Calculated properties

Within transition-state theory on optB88-vdW//r2SCAN+rVV10 (no better than guessing on published processes), the initial uptake of RuO4 after the inhibitor iodoethane (100 Pa; a layer with a one-molecule gap in each cell wherever it stays) on clean ruthenium (0001) versus OH-terminated amorphous SiO2 (4.1 OH/nm²) (at 10 Pa precursor) (remark: r2SCAN+rVV10 missed its lab check on sticking probabilities; first steps on ideal surfaces, not a film's selectivity; one patch of a glass that a learned potential made; the limits are for a further step that takes 1 s or no time; the slab has a lower form; this approach missed its lab check on selectivity; uptake on Ru(0001) may be too high) is found to have a lower limit of log10 of the uptake rate on Ru(0001) over that on SiO2 (150 °C) of 10.1, a lower limit of log10 of the uptake rate on Ru(0001) over that on SiO2 (250 °C) of 9.0, a lower limit of log10 of the uptake rate on Ru(0001) over that on SiO2 (350 °C) of 8.2, a upper limit of log10 of the uptake rate on Ru(0001) over that on SiO2 (150 °C) of 22.2, a upper limit of log10 of the uptake rate on Ru(0001) over that on SiO2 (250 °C) of 21.1 and a upper limit of log10 of the uptake rate on Ru(0001) over that on SiO2 (350 °C) of 20.3.